With DFT-HSE06, we obtain for ScY3O6 (space group Ia-3, no. 206) a volume per atom of 14.1 Å³ per atom.

With DFT-r2SCAN, we obtain for Co4Mn3Ge (space group Im-3m, no. 229) a volume per atom of 11.5 Å³ per atom.

With DFT-r2SCAN, we obtain for NaCl-type baria a volume per atom of 21.3 Å³ per atom.

With DFT-HSE06, we obtain for Cu2SiS3 (space group Cmc21, no. 36) a volume per atom of 17.9 Å³ per atom.

With r²SCAN+rVV10, we obtain for PdCuAsSe2 (space group Cmc21, no. 36) a volume per atom of 19.4 Å³ per atom.

With DFT-r2SCAN, we obtain for V4Fe5Zn (space group P4/mmm) a volume per atom of 12.6 Å³ per atom.

With DFT-r2SCAN, we obtain for ScPm15Se8O48 (space group P1, no. 1) a volume per atom of 12.9 Å³ per atom.

With r²SCAN+rVV10, we obtain for W11MoO36 (space group P1) a volume per atom of 12.7 Å³ per atom.

Calculations on Rh6AuIn5 (space group Cmmm) with DFT-r2SCAN yield a volume per atom of 16.3 Å³ per atom.

Calculations on Zn11Mg12SiSe24 (space group Pm, no. 6) with HSEsol yield a volume per atom of 24.2 Å³ per atom.

Calculations on Ni3Ca2O8 (space group C2/m, no. 12) with r²SCAN+U+rVV10 yield a volume per atom of 10.9 Å³ per atom.

With DFT-r2SCAN, we obtain for InPt2Y (space group P63/mmc, no. 194) a volume per atom of 20.2 Å³ per atom.